First-principles data

DFT (r2SCAN) gives In2GaBi3 (space group P2/m) (remark: doubtful) a mixing energy relative to InBi and GaBi in the P4/mmm structure of 6.896 meV atom⁻¹.